crystal; space group; system; method; remark; core-level Cd 3d binding-energy shift (relative to Cd on Ga's site at charge -1) [eV]
zinc-blende GaP; F-43m; (Cd_Ga + Hᵢ) complex, charge 0, atom: Cd with 1 H at 1.99 Å and 3 P at 2.44 Å, part of the defect; HSE06 ΔSCF on r2SCAN geometries; "such values missed their lab check, which had only other elements; one k-point can split like atoms by about 0.3 eV"; 0.96